Calculated properties

Calculations on p-type carriers in CdNaSb in Pnma, #62 with r2SCAN with spin–orbit coupling (remark: The undoped crystal's own electrons and holes change the coefficient by 10 μV/K or more up to 10¹⁸ per cm³ at 300 K, up to 10¹⁹ at 600 K and up to 10²⁰ at 900 K, and the second set's often at heavier doping and lower temperature too. Those values, of which some even have their sign reversed, hang on the gap, and on giving electrons and holes the same relaxation time. r2SCAN usually makes a gap too narrow. HSE06 gives these bands a gap of 0.43 eV) yield a S at carrier concentration 1e+18 cm⁻³ and T = 600 K of -128 uV/K, a S at carrier concentration 1e+19 cm⁻³ and T = 600 K of 234 uV/K, a S at carrier concentration 1e+20 cm⁻³ and T = 600 K of 166 uV/K and a S at carrier concentration 1e+21 cm⁻³ and T = 600 K of 51 uV/K.

Calculations on AgCoF6 in P-1, #2 (temperature: 300 K) with r2SCAN+U+rVV10 yield a v_median of heat carriers along the axis of largest κ of 2.2 km s⁻¹ and a κ-weighted median phonon lifetime for transport along the most conductive direction of 4.4 ps.

With r2SCAN, we obtain for Cu2HgS2Se2Si in Fmm2, #42 (temperature: 300 K) a cubic force at classical thermal amplitudes (% of harmonic) of 22, a 100 × τ_4ph⁻¹/τ_total⁻¹ for heat-carrying modes of 30 and a coherence contribution to lattice thermal conductivity in percent of 8.

Calculations on TaNbO5 in Cc (at 600 K) with r2SCAN yield a 50% thermal conductivity accumulation frequency of 67 1/cm and a 90% thermal conductivity accumulation frequency of 305 1/cm.

With r2SCAN, we obtain for RhSi (rhodium silicide) in P21/c, #14 an average phonon frequency of the Rh atoms of 183 1/cm and an average phonon frequency of the Si atoms of 313 1/cm.

With PBEsol with spin–orbit coupling, we obtain for Ga2TeY2 in R-3m, #166 a superconducting Tc (mu* = 0.10) of 0.00 K and a superconducting Tc (mu* = 0.16) of 0.00 K.

With r2SCAN+rVV10, we obtain for RhBr3 in C2/m (at 300 K) a cubic force at classical thermal amplitudes (% of harmonic) of 17, a 100 × τ_4ph⁻¹/τ_total⁻¹ for heat-carrying modes of 7 and a coherence contribution to lattice thermal conductivity in percent of 1.

Calculations on ilmenite-type CuO3V in R-3, #148 (temperature: 300 K) with r2SCAN yield a κ_lat of 4.1 W/mK, an isotope-pure lattice thermal conductivity (LTC) of 4.1 W/mK, a lattice thermal conductivity at a grain size of 100 nm of 3.2 W/mK, a thermal diffusivity of the lattice of 1.3 mm²/s, a heat capacity at constant volume (Cv) of 3.24 MJ/(m³ K) and a heat-capacity-weighted phonon–phonon linewidth in per cent of frequency of 3.8.

Calculations on PtS2 (platinum disulfide) in R-3m, #166 (temperature: 600 K) with r2SCAN+rVV10 yield a cubic force at classical thermal amplitudes (% of harmonic) of 18, a 100 × τ_4ph⁻¹/τ_total⁻¹ for heat-carrying modes of 10 and a coherence contribution to lattice thermal conductivity in percent of 0.00.

Calculations on double perovskite Ba2EuNbO6 in Fm-3m, #225 with r2SCAN (remark: has imaginary modes) yield a lowest phonon frequency ω_min (imaginary shown as negative) of -112 1/cm and a frequency of the highest phonon mode of 799 1/cm.

Calculations on CaCuSb in P63/mmc with r2SCAN (remark: may be too low, without LO-TO splitting) yield a frequency of the highest phonon mode of 224 1/cm.

With r2SCAN+U, we obtain for CaNi2O4 in P2/c a one-dimensional rms displacement of Ca atoms at 298 K of 0.080 Å, a one-dimensional rms displacement of Ni atoms at 298 K of 0.061 Å and a one-dimensional rms displacement of O atoms at 298 K of 0.077 Å.

Calculations on ordered Mg0.4Hg0.2Zn0.4Se in I-4m2, #119 with r2SCAN and r2SCAN+rVV10 yield a highest polar longitudinal optical phonon frequency of 349 1/cm.

Calculations on OsSbTe in P21/c, #14 with r2SCAN yield a Te a-axis RMS displacement at 298 K of 0.059 Å, a u_rms(Te) along b at 298 K of 0.057 Å and an rms displacement of Te along c at 298 K of 0.058 Å.

Calculations on CaSn2F6 in P-1 with r2SCAN+rVV10 and r2SCAN yield a conduction-band Fröhlich electron–phonon coupling constant of 5.02, an Eb (electron polaron) of 232 meV, a hole–LO-phonon Fröhlich coupling αh of 6.26 and a mean LO phonon frequency ωLO of 43 meV.

With r2SCAN with spin–orbit coupling, we obtain for p-type carriers in ordered ZnTe0.8S0.2 in Imm2, #44 a S at carrier concentration 1e+18 cm⁻³ and T = 600 K of 524 uV/K, a S at carrier concentration 1e+19 cm⁻³ and T = 600 K of 328 uV/K, a S at carrier concentration 1e+20 cm⁻³ and T = 600 K of 144 uV/K and a S at carrier concentration 1e+21 cm⁻³ and T = 600 K of 53 uV/K.